First-principles data

orthorhombic GaO3Pr by r²SCAN => n(Pr 5d) per atom summed over filled states 1.2, praseodymium 5d band centre (filled states only, valence band top at zero) -2.21 eV, n(Ga 4s) per atom summed over filled states 0.5, gallium 4s band centre (filled states only, valence band top at zero) -5.74 eV, n(Ga 4p) per atom summed over filled states 0.7, gallium 4p band centre (filled states only, valence band top at zero) -3.37 eV
La8Mg3 in C2/m by r²SCAN => n(La 5d) per atom summed over filled states 2.5, barycentre of the filled part of the La 5d band referenced to the Fermi energy -0.98 eV, n(La 4f) per atom summed over filled states 0.1, barycentre of the filled part of the La 4f band referenced to the Fermi energy -0.62 eV
MnAu2Zn6 intermetallic in C2/m, #12 by r²SCAN => n(Mn 3d) per atom summed over filled states 5.7, barycentre of the filled part of the Mn 3d band referenced to the Fermi energy -3.36 eV, n(Au 5d) per atom summed over filled states 9.7, barycentre of the filled part of the Au 5d band referenced to the Fermi energy -5.43 eV, n(Zn 3d) per atom summed over filled states 10, barycentre of the filled part of the Zn 3d band referenced to the Fermi energy -7.91 eV
ZnGe2P in Pmm2 by r²SCAN => n(P 3p) per atom summed over filled states 4.0, barycentre of the filled part of the P 3p band referenced to the Fermi energy -3.26 eV